Computed values

BiTlS₄ (P4/nbm), temperature: 900, bands: hse06, carriers: electrons, doping: 19 | perturbation theory (r2SCAN) | electronic dielectric constant supplied to AMSET 11.5
PbDy₄Sb₃ (Pm3̄m) | r²SCAN | volumetric mass density 8.49 g/cc | energy relative to competing phases 42 meV per atom | DOS at the Fermi level 0.28 per eV per atom
Rh4ZnAl3 (Im-3m) | r²SCAN | atomic volume 13.2 Å^3/atom
AlAgSi₂As₄ (I4̄), temperature: 600, bands: hse06, carriers: electrons, doping: 19 | phonons at Γ and the response to a field (r2SCAN) | low-frequency dielectric constant used as input to AMSET 13.7 | polar phonon effective energy ħω_eff 41 meV
cubic Laves phase Be₂Cu | r2SCAN+rVV10 | volumetric mass density 5.14 g/cc | energy relative to competing phases -32 meV per atom | energy of cohesion 4.11 eV per atom | DOS at the Fermi level 0.14 per eV per atom
Pb₂Ag₂Te₃ (R3̄m) | r2SCAN+rVV10 | formation energy -0.30 eV per atom
Pt₂TeSe (R3m) | r²SCAN | formation energy -0.34 eV per atom
Cu3Rh4O8 (R-3m) | r²SCAN | formation energy -0.78 eV per atom
Cu₂₁OTe₁₆ (Pm) | r²SCAN | atomic volume 20.8 Å^3/atom
Al₂Zr₃SiN (Fd3̄m) | r²SCAN | magnetic moment per atom 0.00 μ_B/atom
Sc3GaN (Pm-3m), (210) surface | r²SCAN | surface energy per unit area 1.91 J/m²
TiYSbO₆ (Pna2₁) | HSE | calculated energy gap 4.43 eV
Cu9Cd3SnSb3Se12S (R3) | HSE | calculated energy gap 1.82 eV
PdP (P6₃/mmc) | r²SCAN | atomic volume 15.6 Å^3/atom
LiNbO3-type FeScO3 (R3c) | r2SCAN+U, for one domain at 0 K | absolute c-axis piezoelectric strain coefficient d33 5.2 pC/N
Al₃RuMn (P3m1) | r²SCAN | magnetic moment per atom 0.81 μ_B/atom